RPBE at r2SCAN's lattice gives a C-on-O substitution next to a N-on-O substitution in β-Ga₂O₃ (C2/m, #12) (charge -1, at a 3-fold site of O, C1 but nearly Cs symmetry) a carbon–nitrogen bond distance in the defect center of 1.553 angstrom.

B2GP-PLYP-D3(BJ)//ωB97X-D3(BJ) predicts that the gas-phase dissociative ionization e⁻ + SbH2Me → SbH2⁺ + CH3 + 2 e⁻ (remark: not checked against measurements) has a thermodynamic threshold (T = 0 K) of 10.94 eV.

harmonic transition-state theory on RPBE//rev-vdW-DF2 gives cleavage of COOH* into CO* and OH* on MnP-type RhSi(011) terminated by Si (axis convention b < a < c) (remark: the saddle is mainly another motion than the bond's breaking) a decadic logarithm of the forward rate coefficient in s⁻¹ at 200 °C of 4.7, a decadic logarithm of the forward rate coefficient in s⁻¹ at 300 °C of 6.2, a decadic logarithm of the forward rate coefficient in s⁻¹ at 400 °C of 7.3 and a lg(k_rev/s⁻¹) at 300 °C, site-normalised, unit coverages of -4.6.

harmonic transition-state theory on r2SCAN+rVV10//rev-vdW-DF2 gives Si₃H₈(a) + F(a) → SiH₃SiH₂SiH₂(a) + HF(a) on NbSi₂(10-12) (Si-terminated) (remark: the same calculation in rev-vdW-DF2 missed its lab check on barriers; a lower path, on which other bonds change too, may exist; only an estimate, as no saddle converged) a log10 of the forward rate constant in s⁻¹ at 200 °C, per site at unit coverages of -5.7, a log10 of the forward rate constant in s⁻¹ at 300 °C, per site at unit coverages of -2.4, a log10 of the forward rate constant in s⁻¹ at 400 °C, per site at unit coverages of 0.0 and a lg(k_rev/s⁻¹) at 300 °C, site-normalised, unit coverages of 3.9.

ωB97X-D3(BJ) gives gaseous Ir(acac)(C2H4)⁻ (doublet, anion of: (acetylacetonato)(ethylene)iridium) a central atom–ligand distance d(Ir–O) of 2.220 angstrom, a central atom–ligand distance d(Ir–C) of 2.031 angstrom, a C2H4-Ir-O angle of 139 degrees and an oxygen–iridium–oxygen angle of 82 degrees.

rev-vdW-DF2//r2SCAN+rVV10 predicts that the reaction HF(g) → HF(surface, split or whole) on initially clean amorphous InGaZnO₄ after adsorption of 6.0 HF/nm² (1.16 nm² cell) (remark: not checked against measurements; a rebuilt layer, which a real surface needn't reach; one patch of a glass that a learned potential made) has a ΔE_r averaged over coverage from 0 to this value of -1.47 eV and an interval-averaged reaction energy (coverage from 3.4/nm² to the current coverage) of -1.24 eV.

ωB97M-V//r2SCAN+rVV10 predicts that the reaction O-SiH(NMe2)2* → O-SiH2(NMe2)* + MeN=CH2 (β-hydride elimination; following O-H* + SiH(NMe2)3 → O-SiH(NMe2)2* + HNMe2; the grafted Si is bonded to one O of the surface) on a-SiO₂ with 4.1 OH/nm² (1.45 nm² cell) (remark: not checked against measurements; one patch of a glass that a learned potential made) has an overall reaction energy, products separated of 2.27 eV, an energy of reaction to the separated products, best of the sites examined of 2.11 eV, a reaction energy ΔE before by-product desorption, products adsorbed of 1.53 eV and a desorption energy of the gaseous product of 0.74 eV.

r2SCAN+rVV10 gives a single Ru adatom on Ag(110) (remark: this method missed its lab check on metal adatoms; the adatom is metastable, as it's lower once it enters or rearranges the surface) an adatom adsorption energy, E_ads = E(slab+atom) − E(slab) − E(atom) of -3.567 eV.

rev-vdW-DF2 predicts that *MoO₂(C₂H₅)Cl + *H → *MoO₂Cl + *C₂H₆ on Mo(110) (remark: this method missed its lab check; further bonds break past the saddle) has an E_TS − E_IS, with the reactants adsorbed separately as the initial state of 1.20 eV.

harmonic transition-state theory on r2SCAN+rVV10//rev-vdW-DF2 gives *CH₃NC(CH₃)NC + *O → *CH₂NC(CH₃)NC + *OH on Ru(0001) (remark: the same calculation in rev-vdW-DF2 missed its lab check on barriers) a log10 of the forward rate constant in s⁻¹ at 200 °C, per site at unit coverages of -1.1, a log10 of the forward rate constant in s⁻¹ at 300 °C, per site at unit coverages of 1.3, a log10 of the forward rate constant in s⁻¹ at 400 °C, per site at unit coverages of 3.0 and a lg(k_rev/s⁻¹) at 300 °C, site-normalised, unit coverages of 4.6.

HSE gives a vacancy of O next to a vacancy of Si in ZrSiO4 (I41/amd) (in its lowest form at each charge) (remark: not checked against measurements) a charge-state -2 relaxation volume, Fermi level pinned to the valence band edge of 6.8 Å3, a trace of the relaxation volume tensor for q = -2, E_F at the CBM of -2.0 Å3, a gradient of formation energy against tensile biaxial strain, (001) plane, charge -2, p-type limit (E_F at VBM) of -103 meV/%, a strain sensitivity of the defect formation energy under [100] uniaxial tensile stress, signed minimum over orientations (q = -2, Fermi level at VBM) of -90 meV/% and a maximum strain derivative of the defect formation energy over orientations, uniaxial tension along [100], charge state -2, Fermi level at the VBM of -8 meV/%.

CCSD(T)//ωB97X-D3(BJ) gives dissociative electron capture by gaseous GaOF to give GaO⁻ and atomic fluorine (remark: not checked against measurements) a thermodynamic threshold (T = 0 K) of 2.11 eV.

LAK on r2SCAN geometries predicts that a Zn atom (neighbours O at 1.92, 1.97, 1.99 and 2.03 Å; H at 2.02 Å; nearest metal Zn at 2.94 Å; 2.02 Å from the defect) at interstitial H (charge 0; as H on metal; nearest metals Zn at 1.8 Å, Zn at 2.0 Å, In at 2.4 Å, Zn at 2.6 Å and In at 3.0 Å) in amorphous 1:1:4 indium-gallium-zinc oxide (remark: a learned potential made the glass; the structure isn't a minimum in HSE06; the isotropic part lacks core polarization; this form is never the stable one in HSE06) has an isotropic ⁶⁷Zn hyperfine coupling constant of -21.6 MHz, a smallest-magnitude principal value of the ⁶⁷Zn hyperfine tensor of -12.4 MHz, a principal value of A(⁶⁷Zn) with the second-largest magnitude of -24.8 MHz and a principal ⁶⁷Zn hyperfine coupling constant of largest magnitude of -27.5 MHz.

LAK on r2SCAN geometries predicts that Si3Ge (P-4m2) with In on 6.25% of the Ge sites (7.5×10²⁰ cm⁻³) (ordered alloy, periodic array of neutral dopants, at the undoped r2SCAN lattice, no spin-orbit coupling) (remark: not checked against measurements) has an Ω_cell × rms hole–dopant matrix element M_kk′ for k and k′ 0.57 Å⁻¹ apart at 0.32 eV from the band edge of 150 eV Å³.

RPBE predicts that the Σ15 (5-12)[11-2] symmetric tilt grain boundary in fluorite NiSi2 (remark: not checked against measurements) has a work of separation (W_sep) of 1.56 J m⁻².

PBEsol on r2SCAN+rVV10 geometries predicts that a c-ZrO₂ (111) slab in vacuum (Fm-3m, 3 cation layers) (bare, held to its symmetry) (remark: not checked against measurements; keeps its phase only while its symmetry is held) has an E_surf (mean of both faces) of 1.03 J m⁻², an energy above the bulk monoclinic (P21/c) polymorph of 622.2 meV per cation and a magnitude of the vacuum-level step across the film of 0.00 eV.

r2SCAN-D4/SMD//B3LYP-D4 gives Si–O bond cleavage in SiF₃-OH by H2O in the aqueous phase (3 further explicit waters, in pure water, associative path) (remark: this method missed its lab check) a Gibbs free energy of the fourth transition state (Si-O bond cleavage) relative to the separated reactants at 25 °C of 16.8 kJ mol⁻¹ and a Gibbs free energy change from the separated reactants to the product complex at 25 °C of -2.8 kJ mol⁻¹.

r2SCAN+rVV10 with PBEsol's Born charges and ε∞ gives a rutile TiO₂ supercell (8 formula units) containing 1 oxygen vacancy and 2 Al substituting for Ti (lowest arrangement found, (001) film at +1% biaxial strain, space group Cm, the ideal rutile cell's axes a ≤ b, single domain at 0 K and fixed strain) (remark: this method missed its lab check; undoped rutile TiO2 comes out much too soft) a lowest eigenvalue of ε(0) of 26.8, a middle eigenvalue of ε_static of 29.5 and a static dielectric constant κ along the highest-permittivity principal axis of 70.8.

binary-encounter-Bethe (BEB) theory on Hartree-Fock orbitals with an ωB97M-V threshold gives gaseous Pt(OAc) (name: (acetato)platinum) (remark: not checked against measurements; its ionization threshold is unsure; Hartree-Fock's electronic state may differ from DFT's) a Maxwellian electron-impact ionization rate coefficient at T_e = 2 eV of 3.2e-16 m³/s, a Maxwellian electron-impact ionization rate coefficient at T_e = 3 eV of 2.6e-15 m³/s, a Maxwellian electron-impact ionization rate coefficient at T_e = 5 eV of 1.7e-14 m³/s and a Maxwellian electron-impact ionization rate coefficient at T_e = 10 eV of 8.8e-14 m³/s.

optB88-vdW//rev-vdW-DF2 predicts that the reaction Ni(tmeda)Cl* + Al(CH3)2Cl2* → Ni(tmeda)(CH3)Cl* + Al(CH3)Cl2* on Al/Ni-terminated NiAl(110) (tmeda: tetramethylethylenediamine) (remark: this method puts whole depositions too far uphill; a bond is so stretched that an adsorbate may be little more than its pieces) has a Δ_rE for separately adsorbed species of 0.50 eV.

TASK on r2SCAN geometries predicts that the Fd-3m germanium host with boron impurities at 3.12% occupancy of the Ge site (1.4×10²¹ cm⁻³) (periodic array of neutral dopants, at the undoped r2SCAN lattice, no spin-orbit coupling, conduction band edge taken at L) (remark: not checked against measurements) has a Fermi level position below the VBM in a rigid-band model of the undoped host with the same number of holes of 0.543 eV and a g(E_F) of the undoped host in the rigid-band model at equal hole concentration of 4.4e+21 per eV per cm³.

HSE predicts that an O vacancy near the interface of amorphous HfO2 on amorphous InGa3Zn2O8 (4.4 Å into the amorphous HfO2 from interface 1, at a site bonded to 3 Hf) (remark: one site in one model; one charge is only metastable; the defect moves or rebonds away from this site; a lower structure may be missing; this method missed its lab check) has a trap energy E_T − E_V for the +2/+1 transition, with respect to the a-InGa₃Zn₂O₈ valence band of 5.81 eV, a trap depth below the conduction band of amorphous InGa₃Zn₂O₈, +2/+1 transition of -2.95 eV, a trap energy E_T − E_V for the +2/+1 transition, with respect to the a-HfO₂ valence band of 5.28 eV, a trap depth below the conduction band of amorphous HfO₂, +2/+1 transition of 0.28 eV, a trap energy E_T − E_V for the +2/0 transition, with respect to the a-InGa₃Zn₂O₈ valence band of 5.15 eV and a trap depth below the conduction band of amorphous InGa₃Zn₂O₈, +2/0 transition of -2.29 eV.

PBEsol on r2SCAN geometries gives a single Na impurity in phosphosilicate glass at 1 P : 8 Si (Fermi level at mid-gap) (remark: not checked against measurements; the glass is a bond-switching model) an energetically favored charge state of 1 e.

HSE06 + Boltzmann transport with a constant mean free path predicts that Au₂YSi₂ (I4/mmm, #139) (r2SCAN structure) (remark: the same calculation in r2SCAN missed its lab check) has an ordinary Hall coefficient for B ∥ a and ω_cτ ≪ 1 at 295 K (R_H < 0 for electrons) of 4.44 ×10⁻¹⁰ m³/C, a 295 K low-field ordinary Hall coefficient (B along c, electrons negative, holes positive) of 2.43 ×10⁻¹⁰ m³/C and a direction-averaged ordinary low-field Hall coefficient R_H at 295 K (negative for electrons) of 3.77 ×10⁻¹⁰ m³/C.